DFT results

Formula	Space group	Case	Method	Remark	Formation energy [eV/atom]	experimental value
Mg3Cd5S7Se	P3m1	-	MACE-MPA-0 (machine-learned potential)	-	-0.93	-
Li₃NbS₄	P-43m, #215	-	PBE	-	-1.27	-
Ga6P4SbAs	Cm	-	MACE-MPA-0+D3(BJ) (machine-learned potential)	-	-0.34	-
InTe (indium monotelluride)	-	two-dimensional crystal	PET-OMat-S (machine-learned potential)	-	-0.35	-
V₄InC₃	P6₃/mmc, #194	-	PW91	doubtful: it includes the strain energy of another functional's geometry	-0.51	-
VNbC₂	P-6m2, #187	-	r2SCAN	-	-0.48	-
ordered Zr₀.₅Hf₀.₅Si₀.₅Ge₀.₅	Pm, #6	-	PBEsol	-	-0.88	-
HfWSi	Ima2	-	PBEsol	-	-0.48	-
BiPb2NbO6	Pmm2	-	SevenNet-l3i5 (machine-learned potential)	-	-1.61	-
CsCl-type thallium iodide	Pm-3m, #221	-	LDA	-	-0.85	TlI (Cmcm): formation enthalpy -124.3 kJ/mol (298 K)
Li₂AgHF₂	P-3m1, #164	-	WC	-	-1.50	-
Ba₄ZrSnO₈	C2/m, #12	-	SevenNet-0 (machine-learned potential)	-	-2.74	-
TiSiO4	I-4	-	PBE	-	-2.92	-
GaBP2	P-4m2	-	PET-OMAD-S (machine-learned potential)	-	-0.22	-
ordered Ta₀.₅Nb₀.₅MoC	P3m1, #156	P3m1 order with 10% unlike pairs	PET-OMat-S (machine-learned potential)	-	-0.36	-
ordered Ba₀.₅Sr₀.₅TiO₃	I4mm, #107	-	revPBE	doubtful: it includes the strain energy of another functional's geometry	-3.08	-